Simulation summary

Task: estimate the PBEsol+U result for trigonal F6InMnV (P-31c, No. 163).
Answer: total magnetic moment per atom 0.78 μB per atom